Calculated properties

| Crystal | Case | Method | Remark | Result |
|---|---|---|---|---|
| gas-phase reaction YH3 → YH2 + H | - | a collision-limit estimate on PBE0-D3(BJ) | not checked against measurements | log10 of an upper bound on the high-pressure rate constant in s⁻¹ (200 °C) -15.3; log10 of an upper bound on the high-pressure rate constant in s⁻¹ (300 °C) -9.8; log10 of an upper bound on the high-pressure rate constant in s⁻¹ (400 °C) -5.9 |
| gas-phase reaction GeH2(C2H4) → GeH2 + C2H4 | - | a collision-limit estimate on CCSD(T)//PBE0-D3(BJ) | not checked against measurements | log10 of an upper bound on the high-pressure rate constant in s⁻¹ (200 °C) 9.2; log10 of an upper bound on the high-pressure rate constant in s⁻¹ (300 °C) 10.5; log10 of an upper bound on the high-pressure rate constant in s⁻¹ (400 °C) 11.4 |
| gas-phase reaction WCl3(NH2)3 → WCl3(NH2)2 + NH2 | - | a collision-limit estimate on ωB97M-V//PBE0-D3(BJ) | not checked against measurements | log10 of an upper bound on the high-pressure rate constant in s⁻¹ (200 °C) -2.5; log10 of an upper bound on the high-pressure rate constant in s⁻¹ (300 °C) 1.3; log10 of an upper bound on the high-pressure rate constant in s⁻¹ (400 °C) 3.9 |
| gas-phase reaction Si(OMe)3(OSiH3) → Si(OMe)3 + OSiH3 | - | a collision-limit estimate on PBE0-D3(BJ) | not checked against measurements | log10 of an upper bound on the high-pressure rate constant in s⁻¹ (200 °C) -43.4; log10 of an upper bound on the high-pressure rate constant in s⁻¹ (300 °C) -32.5; log10 of an upper bound on the high-pressure rate constant in s⁻¹ (400 °C) -24.8 |
| gas-phase reaction Ge(dmap)2 → Ge(dmap) + dmap | dmap: 1-dimethylamino-2-propoxo | a collision-limit estimate on ωB97M(2)//PBE0-D3(BJ) | not checked against measurements | log10 of an upper bound on the high-pressure rate constant in s⁻¹ (200 °C) -23.7; log10 of an upper bound on the high-pressure rate constant in s⁻¹ (300 °C) -15.8; log10 of an upper bound on the high-pressure rate constant in s⁻¹ (400 °C) -10.2 |
| the gas-phase reaction BH2(tBu) → BH2 + tBu | - | a collision-limit estimate on ωB97M(2)//PBE0-D3(BJ) | not checked against measurements | log10 of an upper bound on the high-pressure rate constant in s⁻¹ (200 °C) -25.8; log10 of an upper bound on the high-pressure rate constant in s⁻¹ (300 °C) -18.0; log10 of an upper bound on the high-pressure rate constant in s⁻¹ (400 °C) -12.6 |
| gas-phase reaction ZrBr(NMe2)3 → Zr(NMe2)3 + Br | - | a collision-limit estimate on ωB97M(2)//PBE0-D3(BJ) | not checked against measurements | log10 of an upper bound on the high-pressure rate constant in s⁻¹ (200 °C) -34.7; log10 of an upper bound on the high-pressure rate constant in s⁻¹ (300 °C) -25.6; log10 of an upper bound on the high-pressure rate constant in s⁻¹ (400 °C) -19.3 |
| gas-phase reaction ZnCl(SMe) → ZnCl + SMe | - | a collision-limit estimate on r²SCAN-D4//PBE0-D3(BJ) | not checked against measurements | log10 of an upper bound on the high-pressure rate constant in s⁻¹ (200 °C) -16.6; log10 of an upper bound on the high-pressure rate constant in s⁻¹ (300 °C) -10.6; log10 of an upper bound on the high-pressure rate constant in s⁻¹ (400 °C) -6.4 |
| gas-phase reaction In(dmp)3 → In(dmp)2 + dmp | dmp: 3-dimethylaminopropyl | a collision-limit estimate on r²SCAN-D4//PBE0-D3(BJ) | not checked against measurements | log10 of an upper bound on the high-pressure rate constant in s⁻¹ (200 °C) -4.2; log10 of an upper bound on the high-pressure rate constant in s⁻¹ (300 °C) 0.5; log10 of an upper bound on the high-pressure rate constant in s⁻¹ (400 °C) 3.7 |
| gas-phase reaction SnHI3 → SnI3 + H | - | a collision-limit estimate on PBE0-D3(BJ) | not checked against measurements | log10 of an upper bound on the high-pressure rate constant in s⁻¹ (200 °C) -10.7; log10 of an upper bound on the high-pressure rate constant in s⁻¹ (300 °C) -5.9; log10 of an upper bound on the high-pressure rate constant in s⁻¹ (400 °C) -2.6 |
| gas-phase reaction SbCl3(OH2) → SbCl3 + H2O | - | a collision-limit estimate on PBE0-D3(BJ) | not checked against measurements; a ligand is only loosely held; at the collision or kT/h limit | log10 of an upper bound on the high-pressure rate constant in s⁻¹ (200 °C) 13.0 |
| gas-phase reaction GaF3(OH2) → GaF3 + H2O | - | a collision-limit estimate on CCSD(T)//PBE0-D3(BJ) | not checked against measurements | log10 of an upper bound on the high-pressure rate constant in s⁻¹ (200 °C) 5.1; log10 of an upper bound on the high-pressure rate constant in s⁻¹ (300 °C) 7.0; log10 of an upper bound on the high-pressure rate constant in s⁻¹ (400 °C) 8.4 |
| gas-phase reaction ReH(CO)5 → ReH(CO)4 + CO | - | a collision-limit estimate on r²SCAN-D4//PBE0-D3(BJ) | not checked against measurements | log10 of an upper bound on the high-pressure rate constant in s⁻¹ (200 °C) -4.2; log10 of an upper bound on the high-pressure rate constant in s⁻¹ (300 °C) -0.2; log10 of an upper bound on the high-pressure rate constant in s⁻¹ (400 °C) 2.7 |
| gas-phase reaction MoCpMe(CO)3 → MoCpMe(CO)2 + CO | - | a collision-limit estimate on r²SCAN-D4//PBE0-D3(BJ) | not checked against measurements | log10 of an upper bound on the high-pressure rate constant in s⁻¹ (200 °C) -1.3; log10 of an upper bound on the high-pressure rate constant in s⁻¹ (300 °C) 2.1; log10 of an upper bound on the high-pressure rate constant in s⁻¹ (400 °C) 4.5 |
| the gas-phase reaction GaCl2(OMe) → GaCl(OMe) + Cl | - | a collision-limit estimate on PBE0-D3(BJ) | not checked against measurements | log10 of an upper bound on the high-pressure rate constant in s⁻¹ (200 °C) -27.4; log10 of an upper bound on the high-pressure rate constant in s⁻¹ (300 °C) -19.6; log10 of an upper bound on the high-pressure rate constant in s⁻¹ (400 °C) -14.2 |
| the gas-phase reaction InHCl2 → InCl2 + H | - | a collision-limit estimate on ωB97M(2)//PBE0-D3(BJ) | not checked against measurements | log10 of an upper bound on the high-pressure rate constant in s⁻¹ (200 °C) -14.9; log10 of an upper bound on the high-pressure rate constant in s⁻¹ (300 °C) -9.4; log10 of an upper bound on the high-pressure rate constant in s⁻¹ (400 °C) -5.6 |